Relaxed structures from a DFT study of the reaction Si-H* + Ti(OMe)4 → Si-Ti(OMe)3* + MeOH (ligand exchange on a hydrogen-ended surface) on Si(100)-(2×1), with one H on each dimer atom

They can include metastable forms, forms that only their symmetry keeps from distorting, and reference structures, such as a clean host or a free molecule. Many lattices were held, and may come from another functional. Learned potentials proposed many of the starting structures, and made any amorphous part.

A slab (4 C, 36 H, 4 O, 56 Si and 1 Ti atoms), relaxed in r2SCAN+rVV10 with the first 32 atoms held:
101
Lattice="10.8715 0 0 0 10.8715 0 0 0 30" pbc="T T F"
H 0.806 0.806 6.005
H 6.239 0.804 6
H 1.912 1.912 6.005
H 7.35 1.914 6
H 3.524 3.524 6.005
H 8.957 3.522 6
H 4.63 4.63 6.005
H 10.068 4.632 6
H 0.804 6.239 6
H 6.242 6.242 6.005
H 7.348 7.348 6.005
H 1.914 7.35 6
H 3.522 8.957 6
H 8.959 8.959 6.005
H 4.632 10.068 6
H 10.066 10.066 6.005
Si 0 0 6.928
Si 5.436 0 6.928
Si 2.718 2.718 6.928
Si 8.154 2.718 6.928
Si 0 5.436 6.928
Si 5.436 5.436 6.928
Si 2.718 8.154 6.928
Si 8.154 8.154 6.928
Si 4.077 1.359 8.287
Si 9.513 1.359 8.287
Si 1.359 4.077 8.287
Si 6.795 4.077 8.287
Si 4.077 6.795 8.287
Si 9.513 6.795 8.287
Si 1.359 9.513 8.287
Si 6.795 9.513 8.287
Si 8.13 0.024 9.642
Si 5.459 2.694 9.642
Si 10.848 2.741 9.642
Si 8.177 5.413 9.641
Si 2.695 5.459 9.642
Si 0.023 8.131 9.642
Si 5.412 8.177 9.642
Si 2.743 10.848 9.641
Si 1.362 1.359 10.912
Si 4.077 4.075 10.916
Si 6.795 6.795 10.914
Si 9.511 9.513 10.914
Si 6.794 1.359 11.083
Si 9.512 4.077 11.081
Si 1.361 6.796 11.082
Si 4.076 9.512 11.083
Si 0.005 -0.001 12.224
Si 2.716 2.718 12.231
Si 5.438 5.433 12.228
Si 8.149 8.158 12.228
Si 8.153 2.719 12.481
Si -0.001 5.437 12.478
Si 2.718 8.154 12.485
Si 5.435 10.87 12.484
Si 9.593 1.281 13.71
Si 3.998 1.434 13.722
Si 1.433 4.003 13.721
Si 6.719 4.152 13.725
Si 4.158 6.718 13.719
Si 9.435 6.875 13.711
Si 6.869 9.437 13.728
Si 1.278 9.587 13.724
Si 2.205 0.509 14.937
Si 0.505 2.21 14.935
Si 4.922 3.227 14.937
Si 3.224 4.932 14.935
Si 7.65 5.947 14.93
Si 5.945 7.641 14.943
Si 10.358 8.659 14.941
Si 8.664 10.372 14.93
H 2.568 0.14 16.338
H 0.133 2.578 16.334
H 5.284 2.848 16.334
H 2.854 5.31 16.332
H 8.039 5.592 16.326
H 5.576 7.985 16.344
H 10.73 8.263 16.329
H 8.292 10.789 16.31
H 5.373 10.75 16.402
H 8.135 2.805 16.489
C 5.216 10.611 17.484
H 10.815 10.723 17.539
C 8.114 3.031 17.566
H 4.463 9.826 17.619
H 9.035 3.566 17.824
H 7.26 3.688 17.764
H 4.815 0.678 17.89
O 6.413 10.237 18.108
O 8.008 1.861 18.313
C 10.644 10.354 18.562
H 0.343 9.428 18.691
O 9.281 10.103 18.779
Ti 7.772 0.218 18.958
H 0.16 0.232 19.264
O 7.347 0.371 20.71
H 6.128 9.751 21.468
C 7.005 10.351 21.74
H 7.836 9.671 21.963
H 6.769 0.047 22.647

A slab (4 C, 36 H, 4 O, 56 Si and 1 Ti atoms), relaxed in r2SCAN+rVV10 with the first 32 atoms held:
101
Lattice="10.8715 0 0 0 10.8715 0 0 0 30" pbc="T T F"
H 0.806 0.806 6.005
H 6.239 0.804 6
H 1.912 1.912 6.005
H 7.35 1.914 6
H 3.524 3.524 6.005
H 8.957 3.522 6
H 4.63 4.63 6.005
H 10.068 4.632 6
H 0.804 6.239 6
H 6.242 6.242 6.005
H 7.348 7.348 6.005
H 1.914 7.35 6
H 3.522 8.957 6
H 8.959 8.959 6.005
H 4.632 10.068 6
H 10.066 10.066 6.005
Si 0 0 6.928
Si 5.436 0 6.928
Si 2.718 2.718 6.928
Si 8.154 2.718 6.928
Si 0 5.436 6.928
Si 5.436 5.436 6.928
Si 2.718 8.154 6.928
Si 8.154 8.154 6.928
Si 4.077 1.359 8.287
Si 9.513 1.359 8.287
Si 1.359 4.077 8.287
Si 6.795 4.077 8.287
Si 4.077 6.795 8.287
Si 9.513 6.795 8.287
Si 1.359 9.513 8.287
Si 6.795 9.513 8.287
Si 8.129 0.025 9.642
Si 5.459 2.695 9.641
Si 10.85 2.74 9.643
Si 8.178 5.409 9.642
Si 2.695 5.46 9.641
Si 0.021 8.133 9.64
Si 5.413 8.176 9.643
Si 2.742 10.848 9.642
Si 1.361 1.359 10.916
Si 4.077 4.077 10.913
Si 6.797 6.792 10.913
Si 9.511 9.515 10.913
Si 6.795 1.362 11.084
Si 9.511 4.072 11.086
Si 1.357 6.797 11.078
Si 4.079 9.514 11.082
Si 10.863 0.006 12.228
Si 2.722 2.72 12.229
Si 5.439 5.433 12.229
Si 8.153 8.154 12.225
Si 8.156 2.711 12.494
Si -0.001 5.438 12.478
Si 2.712 8.159 12.477
Si 5.441 10.87 12.483
Si 9.568 1.252 13.736
Si 4.009 1.441 13.721
Si 1.433 4.002 13.715
Si 6.717 4.152 13.728
Si 4.143 6.716 13.711
Si 9.442 6.882 13.716
Si 6.903 9.458 13.716
Si 1.268 9.589 13.713
Si 2.199 0.518 14.904
Si 0.489 2.215 14.923
Si 3.223 4.928 14.936
Si 7.653 5.951 14.927
Si 5.949 7.648 14.893
Si 10.337 8.689 14.934
Si 4.929 3.228 14.951
Si 8.627 10.388 15.039
H 2.571 0.138 16.297
H 0.137 2.597 16.325
H 5.305 2.86 16.349
H 2.844 5.315 16.329
H 8.018 5.606 16.335
H 5.571 8.013 16.307
H 10.753 8.265 16.31
H 5.959 9.791 16.595
O 6.048 10.699 16.931
Ti 8.171 0.103 17.566
H 4.09 10.602 17.62
O 9.897 0.252 17.938
H 7.772 3.797 17.912
H 0.813 10.119 17.856
C 5.081 0.003 17.987
O 7.555 1.761 17.988
H 0.924 1.006 18.108
H 5.104 1.059 18.248
C 0.349 0.106 18.355
H 9.221 2.908 18.438
C 8.126 2.939 18.496
O 7.767 9.498 18.57
H 5.353 10.264 18.852
H 9.577 8.565 18.979
H 8.109 7.652 19.389
C 8.555 8.653 19.369
H 0.384 10.819 19.439
H 7.831 3.087 19.543
H 8.604 9.028 20.4

A slab (4 C, 36 H, 4 O, 56 Si and 1 Ti atoms), relaxed in r2SCAN+rVV10 with the first 32 atoms held:
101
Lattice="10.8715 0 0 0 10.8715 0 0 0 30" pbc="T T F"
H 0.806 0.806 6.005
H 6.239 0.804 6
H 1.912 1.912 6.005
H 7.35 1.914 6
H 3.524 3.524 6.005
H 8.957 3.522 6
H 4.63 4.63 6.005
H 10.068 4.632 6
H 0.804 6.239 6
H 6.242 6.242 6.005
H 7.348 7.348 6.005
H 1.914 7.35 6
H 3.522 8.957 6
H 8.959 8.959 6.005
H 4.632 10.068 6
H 10.066 10.066 6.005
Si 0 0 6.928
Si 5.436 0 6.928
Si 2.718 2.718 6.928
Si 8.154 2.718 6.928
Si 0 5.436 6.928
Si 5.436 5.436 6.928
Si 2.718 8.154 6.928
Si 8.154 8.154 6.928
Si 4.077 1.359 8.287
Si 9.513 1.359 8.287
Si 1.359 4.077 8.287
Si 6.795 4.077 8.287
Si 4.077 6.795 8.287
Si 9.513 6.795 8.287
Si 1.359 9.513 8.287
Si 6.795 9.513 8.287
Si 8.13 0.024 9.641
Si 5.459 2.694 9.642
Si 10.848 2.741 9.642
Si 8.177 5.414 9.641
Si 2.696 5.459 9.642
Si 0.023 8.13 9.642
Si 5.411 8.177 9.642
Si 2.742 10.848 9.64
Si 1.362 1.36 10.912
Si 4.077 4.075 10.916
Si 6.794 6.794 10.914
Si 9.511 9.513 10.914
Si 6.794 1.359 11.082
Si 9.511 4.078 11.08
Si 1.361 6.796 11.081
Si 4.075 9.512 11.083
Si 2.716 2.718 12.23
Si 5.439 5.433 12.23
Si 8.148 8.158 12.227
Si 0.006 10.87 12.223
Si 5.434 -0.001 12.483
Si 8.153 2.719 12.481
Si 0 5.438 12.478
Si 2.718 8.154 12.486
Si 9.593 1.282 13.707
Si 3.998 1.434 13.722
Si 1.433 4.003 13.72
Si 6.719 4.151 13.727
Si 4.159 6.718 13.719
Si 9.435 6.877 13.711
Si 6.868 9.436 13.725
Si 1.277 9.587 13.725
Si 2.204 0.509 14.937
Si 0.504 2.211 14.934
Si 4.922 3.226 14.938
Si 3.224 4.932 14.936
Si 7.652 5.948 14.931
Si 5.947 7.641 14.943
Si 10.355 8.661 14.942
Si 8.661 10.374 14.925
H 2.569 0.142 16.338
H 0.131 2.579 16.332
H 5.281 2.845 16.335
H 2.851 5.309 16.331
H 8.042 5.594 16.327
H 5.579 7.986 16.344
H 10.726 8.265 16.33
H 8.279 10.795 16.3
H 5.356 10.748 16.439
H 8.127 2.819 16.474
H 10.79 10.813 17.442
C 5.204 10.59 17.518
C 8.106 3.03 17.554
H 4.456 9.799 17.642
H 9.028 3.558 17.821
H 7.253 3.686 17.76
H 4.801 0.647 17.943
O 6.406 10.211 18.132
O 7.995 1.848 18.284
C 10.65 10.435 18.466
H 0.403 9.543 18.588
O 9.306 10.107 18.695
Ti 7.787 0.202 18.931
H 0.132 0.334 19.164
O 7.407 0.33 20.696
H 6.029 9.803 21.352
C 6.938 10.32 21.684
H 7.697 9.568 21.931
H 6.703 0.014 22.593

A slab (4 C, 36 H, 4 O, 56 Si and 1 Ti atoms), relaxed in r2SCAN+rVV10 with the first 32 atoms held:
101
Lattice="10.8715 0 0 0 10.8715 0 0 0 30" pbc="T T F"
H 0.806 0.806 6.005
H 6.239 0.804 6
H 1.912 1.912 6.005
H 7.35 1.914 6
H 3.524 3.524 6.005
H 8.957 3.522 6
H 4.63 4.63 6.005
H 10.068 4.632 6
H 0.804 6.239 6
H 6.242 6.242 6.005
H 7.348 7.348 6.005
H 1.914 7.35 6
H 3.522 8.957 6
H 8.959 8.959 6.005
H 4.632 10.068 6
H 10.066 10.066 6.005
Si 0 0 6.928
Si 5.436 0 6.928
Si 2.718 2.718 6.928
Si 8.154 2.718 6.928
Si 0 5.436 6.928
Si 5.436 5.436 6.928
Si 2.718 8.154 6.928
Si 8.154 8.154 6.928
Si 4.077 1.359 8.287
Si 9.513 1.359 8.287
Si 1.359 4.077 8.287
Si 6.795 4.077 8.287
Si 4.077 6.795 8.287
Si 9.513 6.795 8.287
Si 1.359 9.513 8.287
Si 6.795 9.513 8.287
Si 8.135 0.024 9.643
Si 5.462 2.694 9.641
Si 10.848 2.737 9.643
Si 8.177 5.41 9.641
Si 2.694 5.463 9.64
Si 0.022 8.133 9.643
Si 5.409 8.177 9.64
Si 2.739 10.849 9.642
Si 1.356 1.354 10.92
Si 4.078 4.079 10.906
Si 6.792 6.793 10.907
Si 9.516 9.517 10.923
Si 6.802 1.361 11.083
Si 9.511 4.071 11.082
Si 1.357 6.798 11.082
Si 4.074 9.513 11.081
Si 2.716 2.727 12.215
Si 5.438 5.432 12.224
Si 8.145 8.154 12.218
Si 0.006 10.868 12.253
Si 5.437 0.005 12.472
Si 8.16 2.714 12.496
Si 10.869 5.433 12.475
Si 2.712 8.158 12.486
Si 9.6 1.283 13.749
Si 3.997 1.441 13.696
Si 1.432 3.998 13.713
Si 6.716 4.154 13.727
Si 4.15 6.717 13.709
Si 9.43 6.873 13.701
Si 6.867 9.439 13.711
Si 1.289 9.585 13.756
Si 2.234 0.518 14.946
Si 4.915 3.226 14.927
Si 3.218 4.933 14.928
Si 7.64 5.957 14.928
Si 5.932 7.652 14.924
Si 10.355 8.64 14.944
Si 8.662 10.346 14.934
Si 0.531 2.212 14.958
H 2.707 0.187 16.316
H 5.274 2.844 16.325
H 2.844 5.312 16.323
H 8.013 5.611 16.332
H 5.539 8.021 16.318
H 10.676 8.18 16.323
H 8.258 10.704 16.325
H 7.915 2.244 16.375
H 0.193 2.615 16.35
H 8.891 3.545 17.097
C 8.31 2.643 17.32
H 1.81 9.11 17.317
H 8.157 8.246 17.57
O 0.365 10.542 17.652
O 9.118 1.7 17.951
H 7.462 2.919 17.957
H 6.841 9.31 18.12
C 1.293 9.597 18.152
C 7.758 8.797 18.433
Ti 9.816 0.223 18.675
H 0.799 8.818 18.746
H 2.042 10.093 18.782
O 8.697 9.71 18.922
H 7.504 8.075 19.217
O 10.525 0.628 20.287
H 1.367 1.79 20.303
H 10.71 2.685 20.477
C 0.361 1.758 20.74
H 0.458 1.708 21.829

A slab (4 C, 36 H, 4 O, 56 Si and 1 Ti atoms), relaxed in r2SCAN+rVV10 with the first 32 atoms held:
101
Lattice="10.8715 0 0 0 10.8715 0 0 0 30" pbc="T T F"
H 0.806 0.806 6.005
H 6.239 0.804 6
H 1.912 1.912 6.005
H 7.35 1.914 6
H 3.524 3.524 6.005
H 8.957 3.522 6
H 4.63 4.63 6.005
H 10.068 4.632 6
H 0.804 6.239 6
H 6.242 6.242 6.005
H 7.348 7.348 6.005
H 1.914 7.35 6
H 3.522 8.957 6
H 8.959 8.959 6.005
H 4.632 10.068 6
H 10.066 10.066 6.005
Si 0 0 6.928
Si 5.436 0 6.928
Si 2.718 2.718 6.928
Si 8.154 2.718 6.928
Si 0 5.436 6.928
Si 5.436 5.436 6.928
Si 2.718 8.154 6.928
Si 8.154 8.154 6.928
Si 4.077 1.359 8.287
Si 9.513 1.359 8.287
Si 1.359 4.077 8.287
Si 6.795 4.077 8.287
Si 4.077 6.795 8.287
Si 9.513 6.795 8.287
Si 1.359 9.513 8.287
Si 6.795 9.513 8.287
Si 8.134 0.023 9.644
Si 5.461 2.694 9.641
Si 10.848 2.738 9.643
Si 8.178 5.41 9.641
Si 2.694 5.463 9.641
Si 0.022 8.133 9.643
Si 5.41 8.177 9.641
Si 2.74 10.849 9.642
Si 1.357 1.355 10.918
Si 4.077 4.078 10.908
Si 6.793 6.793 10.908
Si 9.516 9.515 10.922
Si 6.799 1.36 11.083
Si 9.511 4.072 11.082
Si 1.358 6.798 11.083
Si 4.074 9.513 11.082
Si 2.715 2.724 12.219
Si 5.438 5.432 12.224
Si 8.148 8.151 12.221
Si 0.006 10.869 12.247
Si 5.436 0.002 12.476
Si 8.158 2.714 12.493
Si 10.869 5.433 12.476
Si 2.714 8.159 12.487
Si 9.598 1.282 13.742
Si 3.995 1.439 13.703
Si 1.43 3.996 13.715
Si 6.716 4.154 13.725
Si 4.152 6.716 13.71
Si 9.432 6.871 13.706
Si 6.869 9.435 13.713
Si 1.289 9.589 13.75
Si 2.224 0.521 14.949
Si 4.916 3.227 14.928
Si 3.218 4.932 14.928
Si 7.645 5.949 14.934
Si 5.936 7.646 14.928
Si 10.359 8.643 14.942
Si 8.664 10.348 14.932
Si 0.518 2.216 14.96
H 2.686 0.18 16.32
H 0.15 2.619 16.347
H 5.274 2.853 16.329
H 2.844 5.31 16.324
H 8.024 5.584 16.333
H 5.546 8.02 16.321
H 10.696 8.202 16.324
H 8.268 10.697 16.326
H 8.219 2.576 16.413
H 7.982 8.487 17.312
H 1.776 9.069 17.422
H 7.13 1.745 17.55
C 8.033 2.363 17.476
O 0.372 10.534 17.766
O 9.14 1.717 18.036
H 7.851 3.315 17.989
C 1.355 9.644 18.254
C 8.122 8.494 18.402
Ti 9.798 0.201 18.746
H 8.822 7.691 18.663
H 2.166 10.199 18.739
O 8.604 9.731 18.838
H 7.155 8.286 18.872
H 0.938 8.934 18.981
O 10.401 0.532 20.415
H 10.608 2.58 20.673
C 10.852 1.63 21.164
H 1.067 1.575 21.296
H 10.383 1.619 22.154

A slab (4 C, 36 H, 4 O, 56 Si and 1 Ti atoms), relaxed in r2SCAN+rVV10 with the first 32 atoms held:
101
Lattice="10.8715 0 0 0 10.8715 0 0 0 30" pbc="T T F"
H 0.806 0.806 6.006
H 6.239 0.804 6
H 1.912 1.912 6.006
H 7.35 1.914 6
H 3.524 3.524 6.006
H 8.957 3.522 6
H 4.63 4.63 6.006
H 10.068 4.632 6
H 0.804 6.239 6
H 6.242 6.242 6.006
H 7.348 7.348 6.006
H 1.914 7.35 6
H 3.522 8.957 6
H 8.959 8.959 6.006
H 4.632 10.068 6
H 10.066 10.066 6.006
Si 0 0 6.928
Si 5.436 0 6.928
Si 2.718 2.718 6.928
Si 8.154 2.718 6.928
Si 0 5.436 6.928
Si 5.436 5.436 6.928
Si 2.718 8.154 6.928
Si 8.154 8.154 6.928
Si 4.077 1.359 8.287
Si 9.513 1.359 8.287
Si 1.359 4.077 8.287
Si 6.795 4.077 8.287
Si 4.077 6.795 8.287
Si 9.513 6.795 8.287
Si 1.359 9.513 8.287
Si 6.795 9.513 8.287
Si 8.135 0.023 9.644
Si 5.462 2.694 9.642
Si 10.848 2.737 9.643
Si 8.178 5.409 9.642
Si 2.695 5.463 9.641
Si 0.023 8.133 9.644
Si 5.411 8.177 9.641
Si 2.74 10.849 9.643
Si 1.356 1.355 10.92
Si 4.078 4.079 10.909
Si 6.793 6.793 10.909
Si 9.517 9.516 10.922
Si 6.801 1.36 11.084
Si 9.511 4.07 11.083
Si 1.359 6.797 11.083
Si 4.076 9.513 11.082
Si 2.717 2.725 12.219
Si 5.439 5.432 12.226
Si 8.147 8.153 12.22
Si 0.005 10.869 12.251
Si 5.438 0.003 12.476
Si 8.16 2.712 12.497
Si 10.87 5.431 12.475
Si 2.716 8.158 12.486
Si 3.998 1.44 13.702
Si 1.432 3.997 13.715
Si 6.718 4.154 13.728
Si 4.153 6.717 13.712
Si 9.432 6.87 13.702
Si 6.871 9.437 13.716
Si 9.6 1.281 13.75
Si 1.292 9.588 13.751
Si 2.23 0.518 14.949
Si 4.916 3.229 14.929
Si 3.218 4.933 14.929
Si 7.646 5.952 14.934
Si 5.938 7.648 14.93
Si 10.363 8.638 14.939
Si 8.668 10.342 14.939
Si 0.525 2.214 14.961
H 2.696 0.177 16.319
H 0.17 2.62 16.349
H 5.27 2.855 16.331
H 2.845 5.312 16.325
H 8.027 5.59 16.333
H 5.544 8.018 16.323
H 10.698 8.187 16.317
H 8.273 10.685 16.336
H 8.461 2.879 16.434
H 7.269 1.82 17.227
C 8.14 2.463 17.4
H 1.762 9.033 17.371
H 8.467 8.263 17.637
O 0.375 10.511 17.734
O 9.189 1.745 17.982
H 7.841 3.294 18.049
H 6.952 9.068 18.112
C 1.349 9.604 18.211
C 7.935 8.74 18.472
H 2.167 10.143 18.701
Ti 9.859 0.269 18.75
H 0.922 8.89 18.927
O 8.656 9.826 18.977
H 7.786 7.993 19.26
O 10.528 0.699 20.37
H 10.613 2.772 20.458
C 0.076 1.882 21.006
H 1.17 1.906 21.074
H 10.535 1.92 22.02

A slab (3 C, 32 H, 3 O, 56 Si and 1 Ti atoms), relaxed in r2SCAN+rVV10 with the first 32 atoms held:
95
Lattice="10.8715 0 0 0 10.8715 0 0 0 30" pbc="T T F"
H 0.806 0.806 6.005
H 6.239 0.804 6
H 1.912 1.912 6.005
H 7.35 1.914 6
H 3.524 3.524 6.005
H 8.957 3.522 6
H 4.63 4.63 6.005
H 10.068 4.632 6
H 0.804 6.239 6
H 6.242 6.242 6.005
H 7.348 7.348 6.005
H 1.914 7.35 6
H 3.522 8.957 6
H 8.959 8.959 6.005
H 4.632 10.068 6
H 10.066 10.066 6.005
Si 0 0 6.928
Si 5.436 0 6.928
Si 2.718 2.718 6.928
Si 8.154 2.718 6.928
Si 0 5.436 6.928
Si 5.436 5.436 6.928
Si 2.718 8.154 6.928
Si 8.154 8.154 6.928
Si 4.077 1.359 8.287
Si 9.513 1.359 8.287
Si 1.359 4.077 8.287
Si 6.795 4.077 8.287
Si 4.077 6.795 8.287
Si 9.513 6.795 8.287
Si 1.359 9.513 8.287
Si 6.795 9.513 8.287
Si 8.126 0.025 9.641
Si 5.459 2.694 9.641
Si 10.85 2.741 9.641
Si 8.178 5.41 9.642
Si 2.695 5.458 9.642
Si 0.021 8.133 9.641
Si 5.414 8.176 9.642
Si 2.743 10.848 9.643
Si 1.359 1.359 10.915
Si 4.077 4.074 10.915
Si 6.796 6.794 10.913
Si 9.506 9.514 10.912
Si 6.79 1.359 11.085
Si 9.511 4.071 11.083
Si 1.359 6.797 11.077
Si 4.082 9.513 11.084
Si 10.859 0.007 12.223
Si 2.719 2.715 12.231
Si 5.435 5.436 12.226
Si 8.149 8.156 12.229
Si 8.153 2.709 12.488
Si 10.87 5.438 12.473
Si 2.718 8.156 12.476
Si 5.441 10.867 12.494
Si 9.569 1.259 13.733
Si 3.995 1.43 13.732
Si 1.432 4.004 13.711
Si 6.718 4.152 13.719
Si 4.152 6.72 13.717
Si 9.44 6.876 13.712
Si 6.898 9.448 13.734
Si 1.269 9.589 13.699
Si 2.17 0.515 14.916
Si 0.487 2.222 14.918
Si 4.923 3.232 14.936
Si 3.219 4.933 14.934
Si 7.647 5.951 14.924
Si 5.948 7.649 14.924
Si 10.356 8.673 14.923
Si 8.649 10.375 15.027
H 4.774 10.496 16.213
H 2.468 0.135 16.328
H 0.157 2.591 16.325
H 5.308 2.87 16.335
H 2.843 5.309 16.33
H 8.014 5.601 16.33
H 5.587 7.986 16.335
H 10.789 8.263 16.293
H 8.423 3.147 16.468
C 4.961 10.698 17.273
H 4.529 0.8 17.526
C 8.447 2.958 17.548
O 6.34 10.703 17.505
Ti 8.096 10.839 17.524
O 8.755 1.609 17.801
H 4.478 9.917 17.869
H 7.471 3.225 17.969
H 9.216 3.598 17.994
H 9.523 7.581 18.285
O 8.968 9.549 18.412
H 7.802 7.848 18.655
C 8.819 8.216 18.835
H 9.041 8.143 19.904

A slab (3 C, 32 H, 3 O, 56 Si and 1 Ti atoms), relaxed in r2SCAN+rVV10 with the first 32 atoms held:
95
Lattice="10.8715 0 0 0 10.8715 0 0 0 30" pbc="T T F"
H 0.806 0.806 6.005
H 6.239 0.804 6
H 1.912 1.912 6.005
H 7.35 1.914 6
H 3.524 3.524 6.005
H 8.957 3.522 6
H 4.63 4.63 6.005
H 10.068 4.632 6
H 0.804 6.239 6
H 6.242 6.242 6.005
H 7.348 7.348 6.005
H 1.914 7.35 6
H 3.522 8.957 6
H 8.959 8.959 6.005
H 4.632 10.068 6
H 10.066 10.066 6.005
Si 0 0 6.928
Si 5.436 0 6.928
Si 2.718 2.718 6.928
Si 8.154 2.718 6.928
Si 0 5.436 6.928
Si 5.436 5.436 6.928
Si 2.718 8.154 6.928
Si 8.154 8.154 6.928
Si 4.077 1.359 8.287
Si 9.513 1.359 8.287
Si 1.359 4.077 8.287
Si 6.795 4.077 8.287
Si 4.077 6.795 8.287
Si 9.513 6.795 8.287
Si 1.359 9.513 8.287
Si 6.795 9.513 8.287
Si 8.126 0.025 9.641
Si 5.459 2.694 9.641
Si 10.849 2.741 9.641
Si 8.177 5.411 9.643
Si 2.695 5.458 9.642
Si 0.021 8.133 9.641
Si 5.414 8.177 9.642
Si 2.744 10.848 9.643
Si 1.36 1.359 10.913
Si 4.077 4.075 10.915
Si 6.796 6.795 10.915
Si 9.506 9.514 10.912
Si 6.791 1.36 11.085
Si 9.511 4.072 11.083
Si 1.359 6.797 11.077
Si 4.083 9.514 11.085
Si 10.861 0.007 12.22
Si 2.72 2.715 12.23
Si 5.435 5.437 12.228
Si 8.149 8.158 12.232
Si 8.153 2.71 12.486
Si 10.87 5.439 12.473
Si 2.718 8.156 12.476
Si 5.443 10.868 12.494
Si 9.572 1.261 13.727
Si 3.996 1.429 13.732
Si 1.433 4.005 13.71
Si 6.717 4.15 13.719
Si 4.153 6.722 13.719
Si 9.44 6.877 13.714
Si 6.901 9.452 13.739
Si 1.268 9.587 13.698
Si 2.172 0.511 14.914
Si 0.491 2.219 14.914
Si 4.921 3.232 14.935
Si 3.219 4.934 14.932
Si 7.646 5.948 14.922
Si 5.949 7.652 14.926
Si 10.355 8.675 14.927
Si 8.653 10.385 15.027
H 2.471 0.13 16.326
H 0.165 2.584 16.323
H 5.299 2.873 16.336
H 2.843 5.306 16.329
H 8.011 5.59 16.327
H 5.589 7.992 16.338
H 10.78 8.263 16.298
H 4.776 10.52 16.294
H 9.139 3.503 17.12
C 4.994 10.783 17.335
Ti 8.131 0.026 17.521
O 6.372 0.073 17.493
H 4.477 0.845 17.575
H 7.464 3.093 17.555
C 8.515 2.97 17.845
O 8.889 1.613 17.874
H 8.509 7.535 18.034
H 4.622 9.983 17.984
O 8.896 9.533 18.379
H 8.669 3.416 18.834
C 8.897 8.2 18.815
H 9.92 7.896 19.058
H 8.275 8.094 19.71

A slab (3 C, 32 H, 3 O, 56 Si and 1 Ti atoms), relaxed in r2SCAN+rVV10 with the first 32 atoms held:
95
Lattice="10.8715 0 0 0 10.8715 0 0 0 30" pbc="T T F"
H 0.806 0.806 6.005
H 6.239 0.804 6
H 1.912 1.912 6.005
H 7.35 1.914 6
H 3.524 3.524 6.005
H 8.957 3.522 6
H 4.63 4.63 6.005
H 10.068 4.632 6
H 0.804 6.239 6
H 6.242 6.242 6.005
H 7.348 7.348 6.005
H 1.914 7.35 6
H 3.522 8.957 6
H 8.959 8.959 6.005
H 4.632 10.068 6
H 10.066 10.066 6.005
Si 0 0 6.928
Si 5.436 0 6.928
Si 2.718 2.718 6.928
Si 8.154 2.718 6.928
Si 0 5.436 6.928
Si 5.436 5.436 6.928
Si 2.718 8.154 6.928
Si 8.154 8.154 6.928
Si 4.077 1.359 8.287
Si 9.513 1.359 8.287
Si 1.359 4.077 8.287
Si 6.795 4.077 8.287
Si 4.077 6.795 8.287
Si 9.513 6.795 8.287
Si 1.359 9.513 8.287
Si 6.795 9.513 8.287
Si 8.126 0.025 9.641
Si 5.46 2.694 9.641
Si 10.85 2.741 9.642
Si 8.178 5.41 9.642
Si 2.695 5.457 9.642
Si 0.021 8.134 9.641
Si 5.414 8.176 9.642
Si 2.743 10.847 9.643
Si 1.36 1.359 10.915
Si 4.079 4.074 10.916
Si 6.797 6.794 10.914
Si 9.506 9.514 10.912
Si 6.791 1.36 11.085
Si 9.511 4.071 11.083
Si 1.359 6.797 11.076
Si 4.083 9.513 11.084
Si 10.858 0.008 12.222
Si 2.723 2.714 12.231
Si 5.436 5.437 12.228
Si 8.15 8.156 12.23
Si 8.153 2.711 12.488
Si -0.001 5.438 12.473
Si 2.719 8.155 12.475
Si 5.443 10.868 12.494
Si 9.57 1.262 13.733
Si 3.998 1.429 13.736
Si 1.435 4.005 13.708
Si 6.718 4.153 13.722
Si 4.153 6.721 13.718
Si 9.44 6.875 13.713
Si 6.899 9.449 13.734
Si 1.269 9.588 13.695
Si 2.17 0.512 14.912
Si 0.492 2.223 14.915
Si 4.924 3.232 14.939
Si 3.22 4.933 14.932
Si 7.646 5.953 14.926
Si 5.948 7.652 14.926
Si 10.357 8.675 14.922
Si 8.652 10.376 15.022
H 2.458 0.128 16.325
H 0.175 2.596 16.323
H 5.306 2.874 16.34
H 2.841 5.307 16.329
H 8.013 5.602 16.333
H 5.586 7.996 16.336
H 10.789 8.265 16.293
H 4.725 10.447 16.356
H 8.626 3.218 16.583
C 4.972 10.781 17.37
O 6.349 0.124 17.464
Ti 8.107 10.857 17.511
H 4.435 0.842 17.569
C 8.541 2.933 17.638
O 8.885 1.576 17.801
H 7.513 3.121 17.966
H 4.648 10.012 18.079
H 9.226 3.557 18.221
H 9.613 7.586 18.395
O 8.813 9.467 18.363
C 9.33 8.388 19.085
H 10.216 8.697 19.65
H 8.577 8.004 19.781
